Calculated properties

| compound | space group | case | method | remark | result |
|---|---|---|---|---|---|
| intermetallic Pt₆Zn₈Al | R3̄ | - | DFT-HSE06 | - | electronic density of states near the Fermi level (within about 0.4 eV) 0.323 states/eV per atom |
| TeS₂ | C2 | - | rev-vdW-DF2 | doubtful: it relaxed to a cell whose proportions differ from the given one's by over 8% | electron band mass 0.59 m_e |
| La₂GeI₂ | P3̄m1 | atomically thin sheet, thickness of 2 layers | r2SCAN+rVV10 | - | calculated band gap Eg 0.59 eV |
| Co4NiAl3 | R3m | - | PET-OMat-S (machine-learned potential) | - | polycrystalline shear modulus in the Voigt-Reuss-Hill approximation 70.48 GPa; Young's modulus (Voigt–Reuss–Hill average) 181.9 GPa; elastic modulus C11 233.0 GPa; elastic modulus C12 109.6 GPa; elastic modulus C13 76.83 GPa; elastic modulus C33 310.6 GPa |
| platinum tin tantalum selenide (PtSnTa₂Se₈) | P3m1 | neutral tantalum monovacancy (site 2 of 2), vs. pure elements, 36 atoms/cell | OFR2 | doubtful: it includes the strain energy of another functional's geometry | formation energy E_f 2.94 eV |
| cadmium zinc telluride (Cd₂Zn₅Te₇) | R3m | neutral cadmium monovacancy (site 1 of 2), 42 atoms per supercell | PBEsol+U | - | calculated largest gap near EF 0.760 eV; calculated HOMO-LUMO energy gap ΔEHL 0.000 eV |
| ZrHfN₂O | I4mm | neutral nitrogen monovacancy, 25 atoms per supercell | DFT-HSE06 | - | calculated largest gap near EF 1.403 eV; calculated HOMO-LUMO energy gap ΔEHL 0.000 eV |
| Sn₃Ge₂SiN₈ | Cm | neutral nitrogen monovacancy (site 6 of 6), vs. pure elements, 28 atoms/cell | DFT (LDA) | doubtful: it includes the strain energy of another functional's geometry | formation energy E_f 1.89 eV |
| strontium scandium titanium oxide (SrSc₂TiO₆) | Pmn2₁ | yttrium dopant on a strontium site, 1 out of 4 | DFT-PBEsol | - | ΔE_sub -0.39 eV |
| intermetallic W₃Cr | Fm3̄m | - | DFT-PBEsol | without LO-TO splitting | highest-frequency Γ mode without LO–TO splitting 254 cm^-1 |
| ordered Sn₀.₈Ge₀.₂Se | I4 | - | DFT-r2SCAN | - | cell parameter a 9.421 Å; c-axis lattice parameter 6.038 Å |
| AlGa₂N₂P(100) slab | Imm2 | 5.1-Å-thick slab | PET-MAD-S 1.6 (machine-learned potential) | - | E_surf 1.23 J/m2 |
| SrPF | Cmcm | - | optB88-vdW | - | electronic density of states near the Fermi level (within about 0.4 eV) 0.151 states/eV per atom |
| LaH₂I | R3̄m | atomically thin sheet, 1-layer | r2SCAN+D3(BJ) | - | electron band mass 1.38 m_e |
| Hf6Fe5Ni | Immm | (001) surface, 6.6 Å film | mBEEF | doubtful: it includes the strain energy of another functional's geometry | E_surf 2.24 J/m2 |
| InSbSSe₂ | P3m1 | - | HSEsol | - | calculated Eg^dir 0.839 eV; harmonic average of the effective mass of holes over crystal directions 0.500 m_e |
| Ga₅InP₃Sb₃ | P1 | neutral antisite indium on the antimony sublattice (site 3 of 3), vs. pure elements, 24 atoms/cell | DFT-r2SCAN | doubtful | formation energy E_f 0.99 eV |
| Sr3BeN2O | P4/mmm | (110) surface, 10.6 Å film | HISS | doubtful: it includes the strain energy of another functional's geometry | E_surf 0.60 J/m2 |
| intermetallic Ti₂PtAl₃(101̄0) slab | P6₃/mmc | 8.9-Å-thick slab | DFT-HSE06 | doubtful: it includes the strain energy of another functional's geometry | E_surf 1.69 J/m2 |
| Ca2MgAg4Al3 | P-4m2 | Ga substituting for Mg, 1 in 4 | DFT-r2SCAN | doubtful | ΔE_sub -0.03 eV |
| calcium ruthenium oxide (Ca₆RuO₈) | I4/mmm | neutral hydrogen in an interstitial position, 30 atoms per supercell | DFT-PBEsol | - | M_tot per cell 3 μB; highest spin magnetic moment among all atomic sites 1.123 μB |
| barium niobium nitride (Ba₂NbN₃) | C2/c | (001) surface, 13.1-Å-thick slab | DFT-PBEsol | - | calculated Eg^dir 1.945 eV |
| uranium nickel phosphide (U₂Ni₁₂P₇) | P6̄ | - | N12 | - | electronic density of states near the Fermi level (within about 0.4 eV) 0.998 states/eV per atom; spin polarization around the Fermi energy 28.66 %; highest spin magnetic moment among all atomic sites 1.747 μB |
| potassium copper chloride (KCuCl₂) | - | slab cut parallel to the (112̄0) plane, with a thickness of about 10 Å, orientation given in the ordered crystal's own axes | HISS | - | EA 1.63 eV |